[evGW0@r2SCAN] wurtzite beryllium telluride (P63mc), +1.5% biaxial strain in the (11-20) plane, other dimensions held: calculated band gap = 3.3 eV [expt.: unstrained BeTe (F-43m): band gap 2.8 eV (indirect)]
[r2SCAN+D3(BJ)-ATM] Lu2Ba2O5 (Ima2): average volume per atom = 18 Å³ per atom
[PBEsol+DMFT] L10 RhV: maximum dynamically screened moment of a d shell in the paramagnetic state = 0.387 Bohr magnetons, largest instantaneous d-shell magnetic moment = 1.922 Bohr magnetons, quasi-particle mass in units of the bare band mass = 1.370
[HSE06] alpha-quartz silicon(IV) oxide, +1.5% uniaxial strain along [0001]: calculated band gap = 7.8 eV [expt.: unstrained SiO2 (hexagonal, P3121): band gap 8.9 eV (direct)]